Simulation summary

When an O atom (bonded to 2 Ga and 1 Zn; 3.85 Å from the defect) at an O vacancy (charge 0; the missing O was bonded to 1 Ga and 2 Zn; nearest metals Zn at 1.4 Å, Ga at 1.5 Å, Zn at 2.2 Å, Ga at 3.2 Å and Ga at 3.5 Å) in amorphous Ga-Zn mixed oxide with a molar Ga-to-Zn ratio of 1:2 is calculated with r²SCAN (remark: not checked against measurements; a learned potential made the glass; with the core hole its sign may differ), the initial-state O 1s binding energy relative to the average for oxygen in the defect-free film is 0.38 eV and the initial-state chemical shift of the O 1s XPS binding energy from the same atom's defect-free value is 0.00 eV.
When Ti3B4 (space group Immm) ((001) top surface, current along [100], single crystal with fully diffuse surfaces) is calculated with r²SCAN + a Boltzmann size-effect model (remark: not checked against measurements; its bulk resistivity comes from a calculation that missed its lab check), the 295 K resistivity of a 5 nm-thick film is 13.4 micro-ohm cm, the 295 K resistivity of a 10 nm-thick film is 10.9 micro-ohm cm and the 295 K resistivity of a 20 nm-thick film is 9.46 micro-ohm cm.
We ran scalar-relativistic CCSD(T) on an isolated neutral Xe–W atom pair (state: lowest found, energy reference: free atoms) (remark: not checked against measurements; lacks spin-orbit coupling, which matters here) and found that its interaction energy at a separation of 1.2 Å is 141.9 eV, its interaction energy at a separation of 1.3 Å is 96.76 eV, its interaction energy at a separation of 1.4 Å is 65.81 eV, its interaction energy at a separation of 1.5 Å is 44.82 eV, its interaction energy at a separation of 1.6 Å is 30.34 eV and its interaction energy at a separation of 1.8 Å is 13.86 eV.
We ran r²SCAN on an O vacancy near the monoclinic-HfO2(001)/amorphous-SiO2 interface (1.5 Å into the monoclinic HfO2 from interface 1, total charge +1, reaction: H in the O vacancy → the vacancy + H on a nearby anion) (remark: one path at one site in one model; only H's modes are counted; not checked against measurements) and found that its forward-barrier shift from zero-point motion with hydrogen is -0.034 eV, its change in forward barrier height due to zero-point energy, deuterated is -0.024 eV, its zero-point vibrational energy correction to the reverse activation barrier, ordinary hydrogen (¹H) is -0.175 eV, its ΔE_ZPE,rev (D) is -0.124 eV, its zero-point energy correction to the reaction energy, with hydrogen is 0.141 eV and its zero-point vibrational energy (ZPVE) correction to the energy of reaction, deuterium case is 0.100 eV.
When a free-standing 1.81 nm thick (111) film of Ta (space group Im-3m) (19 atomic layers, 300 K, current along [10-1]) is calculated with PBEsol + non-self-consistent spin-orbit coupling on rescaled r²SCAN geometries (remark: not checked against measurements; functionals differ widely on its moments), the ballistic conductance per unit width at E − EF = -0.2 eV is 16.6 G₀/nm, the ballistic conductance per unit width at E − EF = -0.1 eV is 15.8 G₀/nm, the ballistic conductance per unit width at E − EF = +0.1 eV is 14.5 G₀/nm and the ballistic conductance per unit width at E − EF = +0.2 eV is 14.2 G₀/nm.
When gaseous GaCl2(NC4H8) (name: dichloro(pyrrolidino)gallium) is calculated with ωB97M-V//ωB97X-D3(BJ) (remark: not checked against measurements), the first adiabatic ionization energy is 8.03 eV, the electron affinity (adiabatic) is 1.21 eV and the vertical detachment energy (VDE) of the anion is 2.38 eV.
When the reaction MoCl5 → MoCl4* + Cl* at a full inhibitor layer of butylphosphonic acid (bound by BuPO3H2 → PC4H10O3* + ½ H2; 5.4 per nm²) on clean Cu(111) (1.48 nm² surface unit cell) is calculated with optB88-vdW//r²SCAN+rVV10 (remark: not checked against measurements; a higher saddle may lie on the way; a lower path may exist; from a constrained structure, not a true saddle; the inhibitors move aside, over an unknown barrier; the top may be a constrained point on the way into the layer), the ΔETS (vs. separated reactants) is 2.50 eV and the shift of the transition-state energy by the inhibitor, inhibited less uninhibited surface, each at its best site is 4.94 eV.
When an anatase TiO2/SnO2 (001) superlattice (3/1 periodicity in cation planes, stress-free P-4m2 structure, ideal anatase frame with a ≤ b) is calculated with PBEsol on r²SCAN+rVV10 geometries (remark: not checked against measurements), the average oxygen Born charge along a is -2.93 e, the ⟨Z*bb⟩ of O is -2.93 e and the mean cc component of the Born effective charge tensor of O is -2.62 e.